We ran transition-state theory on ωB97M-V//r²SCAN+rVV10 with a CCSD(T) cluster correction on the reaction O-H* + Si(nPr)Cl3 → O-SiCl3* + C3H8 (first ligand exchange) on α-cristobalite SiO2(101) with 4.9 single Si-OH groups per nm² (A = 1.63 nm² per surface cell) (remark: r2SCAN+rVV10 missed its lab check on barriers) and found that its log rate (base 10, s⁻¹ per free site) with the gas at 1 Torr as the initial state, at 100 °C is -21.5, its log rate (base 10, s⁻¹ per free site) with the gas at 1 Torr as the initial state, at 200 °C is -17.2, its log rate (base 10, s⁻¹ per free site) with the gas at 1 Torr as the initial state, at 300 °C is -14.4, its log rate (base 10, s⁻¹ per free site) with the gas at 1 Torr as the initial state, at 400 °C is -12.4, its log10 of the surface reaction rate constant in s⁻¹, starting from the adsorbed state, at 100 °C is -16.4 and its log10 of the surface reaction rate constant in s⁻¹, starting from the adsorbed state, at 200 °C is -10.5. We ran transition-state theory on r²SCAN+rVV10 on the reaction AsH3(g) + H* → AsH2* + H2(g) (exchange with a surface group; the two bonds swap partners) at a surface Si atom at a step's edge on Si(001)-(2×1):H with non-rebonded SB steps (A = 4.73 nm² per surface cell) (remark: not checked against measurements) and found that its log rate (base 10, s⁻¹ per free site) with the gas at 1 Torr as the initial state, at 400 °C is -10.8, its log rate (base 10, s⁻¹ per free site) with the gas at 1 Torr as the initial state, at 600 °C is -7.6, its log rate (base 10, s⁻¹ per free site) with the gas at 1 Torr as the initial state, at 800 °C is -5.5, its log rate (base 10, s⁻¹ per free site) with the gas at 1 Torr as the initial state, at 1000 °C is -4.1 and its log10 of the surface reaction rate constant in s⁻¹, starting from the adsorbed state, at 400 °C is -2.7. When the etch step Cl2(g) → Cl (held as an anion, near the surface but with no covalent bond to it) + Cl (on the site's own Si and its neighbour Ge), with the surface's Si-Ge parted (the first reaction of Cl2 near the Si-Si back bond of (*Ge)(*GeCl)(*Si)SiCl) on Si0.5Ge0.5(100)-(2×1), with one Cl on each dimer atom (surface area of 1.22 nm² per cell) is calculated with transition-state theory on HSE06-D3(BJ)//r²SCAN+rVV10 (remark: r2SCAN+rVV10 missed its lab check on barriers; another bond may react more easily; one random arrangement of the alloy), the lg(r/s⁻¹) per free surface site at 25 °C, starting from the gas at a pressure of 1 Torr is -6.3, the lg(r/s⁻¹) per free surface site at 250 °C, starting from the gas at a pressure of 1 Torr is -2.6, the lg(r/s⁻¹) per free surface site at 600 °C, starting from the gas at a pressure of 1 Torr is -0.4, the log10 of the surface reaction rate constant in s⁻¹ at 25 °C, from the adsorbed state is 0.3 and the log10 of the surface reaction rate constant in s⁻¹ at 250 °C, from the adsorbed state is 5.2. When the reaction H2(g) + Cl* → H* + HCl(g) (exchange with a surface group; the two bonds swap partners) at a surface Ge atom on chlorine-passivated germanium (110) surface (A = 1.36 nm² per surface cell) is calculated with transition-state theory on r²SCAN+rVV10 (remark: not checked against measurements; a higher saddle may lie on the way; includes the strain of a crowded layer), the log rate (base 10, s⁻¹ per free site) with the gas at 1 Torr as the initial state, at 300 °C is -10.7, the log rate (base 10, s⁻¹ per free site) with the gas at 1 Torr as the initial state, at 400 °C is -8.5 and the log rate (base 10, s⁻¹ per free site) with the gas at 1 Torr as the initial state, at 500 °C is -6.9. We ran transition-state theory on r²SCAN+rVV10 on the etch step (*N)3Si(NH2) + H2O(g) → (*N)2Si(NH2)(OH) + *NH (H2O breaking the Si-N back bond) on non-crystalline Si3N4 with surface concentrations [NH2] = 4.3 nm⁻² and [NH] = 4.3 nm⁻² (Si center with Si-N distances of 1.72, 1.75, 1.77 and 1.77 Å before reaction, 1.77 Å bond cleaved, 1.16 nm² simulation cell) (remark: this method missed its lab check on barriers; a lower path may exist; its edge-sharing tetrahedra may be unusually reactive; one patch of a glass that a learned potential made; one site of one small amorphous model; the surface is metastable, as it has a lower form) and found that its log10 of the rate of passage through the TS in s⁻¹ per free site from the gas-phase reactant at 1 Torr and 250 °C is -14.6, its log10 of the rate of passage through the TS in s⁻¹ per free site from the gas-phase reactant at 1 Torr and 600 °C is -8.2, its log10 k (k in s⁻¹, reaction from the adsorbed state, 25 °C) is -26.9, its log10 k (k in s⁻¹, reaction from the adsorbed state, 250 °C) is -10.3 and its log10 k (k in s⁻¹, reaction from the adsorbed state, 600 °C) is -1.5. We ran transition-state theory on RPBE//r²SCAN+rVV10 on the etch step (*C)3SiH + HF(g) → (*C)2SiHF + *CH (HF breaking the Si-C back bond) on hydrogen-terminated 4H-SiC(0001) with one Si-H bond per top-layer Si atom (simulation cell of 0.98 nm²) (remark: r2SCAN+rVV10 missed its lab check on barriers; on the hexagonally stacked one of this polytype's two terraces) and found that its log10 of the rate of passage through the TS in s⁻¹ per free site from the gas-phase reactant at 1 Torr and 25 °C is -40.0, its log10 of the rate of passage through the TS in s⁻¹ per free site from the gas-phase reactant at 1 Torr and 250 °C is -21.7 and its log10 of the rate of passage through the TS in s⁻¹ per free site from the gas-phase reactant at 1 Torr and 600 °C is -11.8. We ran transition-state theory on HSE06-D3(BJ)//r²SCAN+rVV10 on the etch step *Hf + *OH + HF(g) → *Hf-F + H2O(g) (HF turning OH into H2O) on hydroxylated monoclinic HfO2(001), with 7.6 bridging OH per nm² (1.06 nm² cell) (remark: not checked against measurements; the barrier may be largely the molecule's release from another site; the products lie above the transition state) and found that its lg(r/s⁻¹) per free surface site at 600 °C, starting from the gas at a pressure of 1 Torr is 4.0, its log10 of the surface reaction rate constant in s⁻¹ at 25 °C, from the adsorbed state is 8.4, its log10 of the surface reaction rate constant in s⁻¹ at 250 °C, from the adsorbed state is 10.3 and its log10 of the surface reaction rate constant in s⁻¹ at 600 °C, from the adsorbed state is 11.2.